## Rb2KYCl6 (rubidium potassium yttrium chloride) (P21/c, #14)
r2SCAN+rVV10 shifted to the HSE06 gap results
direct absorption edge (α = 1 μm⁻¹): 6.94 eV
theoretical absorption edge offset above Eg: 0.08 eV
direct absorption edge (α = 10 μm⁻¹): 7.05 eV
α at 589 nm (direct transitions only): 0.00 per μm
ideal solar cell efficiency η (thickness L = 0.5 μm, direct absorption): 0.0 %

## C18H34N4NiO14 (P-1, #2)
r2SCAN+rVV10 shifted to the HSE06 gap results
direct absorption edge (α = 1 μm⁻¹): 4.53 eV
theoretical absorption edge offset above Eg: 0.35 eV
direct absorption edge (α = 10 μm⁻¹): 4.58 eV
α at 589 nm (direct transitions only): 0.00 per μm
ideal solar cell efficiency η (thickness L = 0.5 μm, direct absorption): 0.0 %

## Tl3LaB4O12 (R32, #155)
r2SCAN shifted to the HSE06 gap results
direct absorption edge (α = 1 μm⁻¹): 3.88 eV
theoretical absorption edge offset above Eg: 0.74 eV
direct absorption edge (α = 10 μm⁻¹): 4.51 eV
α at 589 nm (direct transitions only): 0.00 per μm
ideal solar cell efficiency η (thickness L = 0.5 μm, direct absorption): 0.1 %

## C24H16Cu2FeI4N8 (P-1, #2)
r2SCAN+rVV10 shifted to the HSE06 gap results
direct absorption edge (α = 1 μm⁻¹): 3.36 eV
theoretical absorption edge offset above Eg: 0.22 eV
direct absorption edge (α = 10 μm⁻¹): 3.56 eV
α at 589 nm (direct transitions only): 0.00 per μm
ideal solar cell efficiency η (thickness L = 0.5 μm, direct absorption): 2.4 %

## CsAg2InCl6 (cesium silver indium chloride) (R3, #146)
r2SCAN+rVV10 shifted to the HSE06 gap results
direct absorption edge (α = 1 μm⁻¹): 3.76 eV
theoretical absorption edge offset above Eg: 0.69 eV
direct absorption edge (α = 10 μm⁻¹): 4.56 eV
α at 589 nm (direct transitions only): 0.00 per μm
ideal solar cell efficiency η (thickness L = 0.5 μm, direct absorption): 0.8 %

## Sn(SeO3)2 (R3)
r2SCAN+rVV10 shifted to the HSE06 gap results
direct absorption edge (α = 1 μm⁻¹): 4.70 eV
theoretical absorption edge offset above Eg: 0.10 eV
direct absorption edge (α = 10 μm⁻¹): 4.73 eV
α at 589 nm (direct transitions only): 0.00 per μm
ideal solar cell efficiency η (thickness L = 0.5 μm, direct absorption): 0.0 %

## Ba3CoNb2O9 (P-3m1)
r2SCAN+U shifted to the HSE06 gap results
direct absorption edge (α = 1 μm⁻¹): 3.83 eV
theoretical absorption edge offset above Eg: 0.58 eV
direct absorption edge (α = 10 μm⁻¹): 4.32 eV
α at 589 nm (direct transitions only): 0.00 per μm
ideal solar cell efficiency η (thickness L = 0.5 μm, direct absorption): 0.3 %

## C10H4Cl8N2Zn (P42nm, #102)
r2SCAN+rVV10 shifted to the HSE06 gap results
direct absorption edge (α = 1 μm⁻¹): 4.41 eV
theoretical absorption edge offset above Eg: 0.02 eV
direct absorption edge (α = 10 μm⁻¹): 4.66 eV
α at 589 nm (direct transitions only): 0.00 per μm
ideal solar cell efficiency η (thickness L = 0.5 μm, direct absorption): 0.0 %

## Pb3GeBr6Cl2 (C2/m, #12)
r2SCAN+rVV10 shifted to the HSE06 gap results
direct absorption edge (α = 1 μm⁻¹): 3.04 eV
theoretical absorption edge offset above Eg: 0.18 eV
direct absorption edge (α = 10 μm⁻¹): 3.65 eV
α at 589 nm (direct transitions only): 0.00 per μm
ideal solar cell efficiency η (thickness L = 0.5 μm, direct absorption): 3.8 %

## TlRbIBr (P4/mmm, #123)
r2SCAN+rVV10 shifted to the HSE06 gap results
direct absorption edge (α = 1 μm⁻¹): 3.43 eV
theoretical absorption edge offset above Eg: 0.24 eV
direct absorption edge (α = 10 μm⁻¹): 4.06 eV
α at 589 nm (direct transitions only): 0.00 per μm
ideal solar cell efficiency η (thickness L = 0.5 μm, direct absorption): 1.7 %

## Y2Cr3O12 (yttrium chromium oxide) (Fddd, #70)
r2SCAN shifted to the HSE06 gap results
direct absorption edge (α = 1 μm⁻¹): 3.45 eV
theoretical absorption edge offset above Eg: 0.10 eV
direct absorption edge (α = 10 μm⁻¹): 4.00 eV
α at 589 nm (direct transitions only): 0.00 per μm
ideal solar cell efficiency η (thickness L = 0.5 μm, direct absorption): 1.4 %

## C15H15F3O (P21)
r2SCAN+rVV10 shifted to the HSE06 gap results
direct absorption edge (α = 1 μm⁻¹): 4.64 eV
theoretical absorption edge offset above Eg: 0.00 eV
direct absorption edge (α = 10 μm⁻¹): 4.64 eV
α at 589 nm (direct transitions only): 0.00 per μm
ideal solar cell efficiency η (thickness L = 0.5 μm, direct absorption): 0.0 %

## LiK2BP2O8 (P21/c, #14)
r2SCAN shifted to the HSE06 gap results
direct absorption edge (α = 1 μm⁻¹): 8.19 eV
theoretical absorption edge offset above Eg: 0.84 eV
direct absorption edge (α = 10 μm⁻¹): 9.19 eV
α at 589 nm (direct transitions only): 0.00 per μm
ideal solar cell efficiency η (thickness L = 0.5 μm, direct absorption): 0.0 %

## BaZn2(BO3)2 (P212121)
r2SCAN shifted to the HSE06 gap results
direct absorption edge (α = 1 μm⁻¹): 5.65 eV
theoretical absorption edge offset above Eg: 0.44 eV
direct absorption edge (α = 10 μm⁻¹): 6.73 eV
α at 589 nm (direct transitions only): 0.00 per μm
ideal solar cell efficiency η (thickness L = 0.5 μm, direct absorption): 0.0 %

## MgZnSe2 (magnesium zinc selenide) (Cm, #8)
r2SCAN+rVV10 shifted to the HSE06 gap results
direct absorption edge (α = 1 μm⁻¹): 3.03 eV
theoretical absorption edge offset above Eg: 0.03 eV
direct absorption edge (α = 10 μm⁻¹): 4.07 eV
α at 589 nm (direct transitions only): 0.00 per μm
ideal solar cell efficiency η (thickness L = 0.5 μm, direct absorption): 4.1 %

## InTaP2O12S (Cc, #9)
r2SCAN shifted to the HSE06 gap results
direct absorption edge (α = 1 μm⁻¹): 5.16 eV
theoretical absorption edge offset above Eg: 0.08 eV
direct absorption edge (α = 10 μm⁻¹): 5.55 eV
α at 589 nm (direct transitions only): 0.00 per μm
ideal solar cell efficiency η (thickness L = 0.5 μm, direct absorption): 0.0 %

## RbBiCrCl6 (rubidium bismuth chromium chloride) (C2, #5)
r2SCAN+U+rVV10 shifted to the HSE06 gap results
direct absorption edge (α = 1 μm⁻¹): 3.27 eV
theoretical absorption edge offset above Eg: 0.10 eV
direct absorption edge (α = 10 μm⁻¹): 5.76 eV
α at 589 nm (direct transitions only): 0.00 per μm
ideal solar cell efficiency η (thickness L = 0.5 μm, direct absorption): 0.9 %

## LiNaGe4O9 (Pca21, #29)
r2SCAN shifted to the HSE06 gap results
direct absorption edge (α = 1 μm⁻¹): 5.20 eV
theoretical absorption edge offset above Eg: 0.40 eV
direct absorption edge (α = 10 μm⁻¹): 6.11 eV
α at 589 nm (direct transitions only): 0.00 per μm
ideal solar cell efficiency η (thickness L = 0.5 μm, direct absorption): 0.0 %

## NaAgZr2F11 (sodium silver zirconium fluoride) (P-1, #2)
r2SCAN shifted to the HSE06 gap results
direct absorption edge (α = 1 μm⁻¹): 3.16 eV
theoretical absorption edge offset above Eg: 0.07 eV
direct absorption edge (α = 10 μm⁻¹): 5.15 eV
α at 589 nm (direct transitions only): 0.00 per μm
ideal solar cell efficiency η (thickness L = 0.5 μm, direct absorption): 1.1 %

## SrMgMn(PO4)2 (P-1)
r2SCAN+U shifted to the HSE06 gap results
direct absorption edge (α = 1 μm⁻¹): 6.41 eV
theoretical absorption edge offset above Eg: 1.16 eV
direct absorption edge (α = 10 μm⁻¹): 7.63 eV
α at 589 nm (direct transitions only): 0.00 per μm
ideal solar cell efficiency η (thickness L = 0.5 μm, direct absorption): 0.0 %

## KUSiO6H (P21, #4)
r2SCAN shifted to the HSE06 gap results
direct absorption edge (α = 1 μm⁻¹): 4.38 eV
theoretical absorption edge offset above Eg: 0.17 eV
direct absorption edge (α = 10 μm⁻¹): 4.45 eV
α at 589 nm (direct transitions only): 0.00 per μm
ideal solar cell efficiency η (thickness L = 0.5 μm, direct absorption): 0.0 %

## KErCl4 (potassium erbium chloride) (C2/c, #15)
r2SCAN+rVV10 shifted to the HSE06 gap results
remark: 4f levels left out
direct absorption edge (α = 1 μm⁻¹): 6.61 eV
theoretical absorption edge offset above Eg: 0.18 eV
direct absorption edge (α = 10 μm⁻¹): 6.79 eV
α at 589 nm (direct transitions only): 0.00 per μm
ideal solar cell efficiency η (thickness L = 0.5 μm, direct absorption): 0.0 %

## C9H9BrO3 (P21, #4)
r2SCAN+rVV10 shifted to the HSE06 gap results
direct absorption edge (α = 1 μm⁻¹): 4.80 eV
theoretical absorption edge offset above Eg: 0.20 eV
direct absorption edge (α = 10 μm⁻¹): 4.93 eV
α at 589 nm (direct transitions only): 0.00 per μm
ideal solar cell efficiency η (thickness L = 0.5 μm, direct absorption): 0.0 %

## Cs3LaAc2O6 (cesium lanthanum actinium oxide) (C2/m, #12)
r2SCAN shifted to the HSE06 gap results
direct absorption edge (α = 1 μm⁻¹): 4.10 eV
theoretical absorption edge offset above Eg: 0.29 eV
direct absorption edge (α = 10 μm⁻¹): 5.57 eV
α at 589 nm (direct transitions only): 0.00 per μm
ideal solar cell efficiency η (thickness L = 0.5 μm, direct absorption): 0.0 %